Computed values

- BiNiSe (P213): r2SCAN+rVV10 magnetic moment per atom 0.03 μ_B/atom
- Au4Ca3 (Pmma): PBE magnetic moment per atom 0.00 μ_B/atom